H2O2* dissociation to 2 OH* on the Ir(111) surface covered with 7.8 CO per nm², 1.03 nm² cell | rev-vdW-DF2 (remark: not checked against measurements) | reaction energy relative to isolated adsorbed species, without coadsorbate interactions -2.16 eV
surface reaction HI(ads) + F(ads) → HF(ads) + I(ads) on Mo(110) bearing 10.7 preadsorbed F per nm², 1.12 nm² cell | RPBE//rev-vdW-DF2 (remark: not checked against measurements; an adsorbed state may be short-lived; the layer rearranges into a higher form than its reference, and a lower one may exist; the layer has a lower arrangement that the search missed) | reaction energy relative to isolated adsorbed species, without coadsorbate interactions -1.07 eV
SiH2Cl2* → SiH2Cl* + Cl* on a NiSi(111) slab (Ni/Si-terminated) with a preadsorbed Cl coverage of 6.9 nm⁻², 1.16 nm² cell | r2SCAN+rVV10//rev-vdW-DF2 (remark: not checked against measurements; the layer rearranges into a higher form than its reference, and a lower one may exist) | reaction energy relative to isolated adsorbed species, without coadsorbate interactions -0.12 eV
reaction HI* → H* + I* on Rh(111) precovered with 1.3 hfac per nm², 1.57 nm² cell, hfac: hexafluoroacetylacetonate | rev-vdW-DF2 (remark: not checked against measurements) | reaction energy relative to isolated adsorbed species, without coadsorbate interactions -1.85 eV
surface reaction MoOI2_ads → MoI2_ads + O_ads on tetragonal MoSi2(110) terminated by both Mo and Si atoms | optB88-vdW//rev-vdW-DF2 (remark: this method puts whole depositions too far uphill) | reaction energy relative to isolated adsorbed species, without coadsorbate interactions 0.48 eV
surface decomposition of AlHF* to AlF* + H* on the Al termination of NiAl(100) | rev-vdW-DF2 (remark: this method puts whole depositions too far uphill) | reaction energy relative to isolated adsorbed species, without coadsorbate interactions -0.28 eV
CH3OH* → CH3O* + H* on Ru(0001) precovered with 2.9 tmm nm⁻², 1.02 nm² cell, tmm: trimethylenemethane | rev-vdW-DF2 (remark: not checked against measurements) | reaction energy relative to isolated adsorbed species, without coadsorbate interactions -0.51 eV
the reaction Si2H6* → SiH3SiH2* + H* on Co/Si-terminated CoSi(100) precovered with 0.6 iPr-dad per nm², 1.56 nm² cell, iPr-dad: 1,4-diisopropyl-1,4-diazabutadiene | rev-vdW-DF2 (remark: not checked against measurements; it may split as it lands) | reaction energy relative to isolated adsorbed species, without coadsorbate interactions -0.68 eV
H-passivated diamond(111), one H on each top C atom, etch step F2(g) → 2 F (near the surface, with no covalent bond to it), with none of the surface's bonds parted, where those two aren't free atoms, but lie 2.0 Å apart as the molecule's anion (the first reaction of F2 near the C-C back bond of (*C)3CH), 0.88 nm² cell | rev-vdW-DF2//r2SCAN+rVV10 (remark: not checked against measurements; a state is metallic, and so sensitive to the k-mesh; the gas has taken charge in one state, which semilocal DFT tends to put too low) | reaction energy from separated reactants to product -1.09 eV
CH3C(C)CH* → CH3CCH* + C* on Al/Ru-terminated RuAl(110) | RPBE//rev-vdW-DF2 (remark: not checked against measurements) | reaction energy relative to isolated adsorbed species, without coadsorbate interactions -0.51 eV
reaction Zr(CH3O)* → Zr* + CH3O* on Al-terminated D023-ZrAl3(110) | optB88-vdW//rev-vdW-DF2 (remark: this method puts whole depositions too far uphill) | reaction energy relative to isolated adsorbed species, without coadsorbate interactions 0.46 eV
otherwise hydrogen-terminated Si(110) surface, reaction Ga(CH3)2* + H* → GaCH3* + CH4(g) (elimination from an adsorbed fragment; the group's CH3 leaves with the other site's H) at two bonded surface atoms (Ge-Ga(CH3)2 and Ge-H), 1.25 nm² cell | RPBE//r2SCAN+rVV10 (remark: not checked against measurements) | reaction energy to the separated products 0.23 eV | reaction energy to the separated products, at the best site found 0.17 eV | reaction energy with the products still adsorbed 0.32 eV | energy change on desorption of the product molecule (adsorbed → gas) -0.10 eV
hydroxylated w-ZnO(10-10) (3.0 terminal OH, 3.0 bridging OH and 3.0 H2O per nm²), reaction O-H* + WF6 → O-WF5* + HF (first ligand exchange), 1.34 nm² cell | HSE06-D3(BJ)//r2SCAN+rVV10 (remark: not checked against measurements) | energy change from the separated reactants to the separated products, at the energetically preferred site found -1.09 eV
reaction NH3* + Cl* → NH2* + HCl* on Al-terminated Ni2Al3(10-11) | RPBE//rev-vdW-DF2 (remark: not checked against measurements) | reaction energy relative to isolated adsorbed species, without coadsorbate interactions 1.25 eV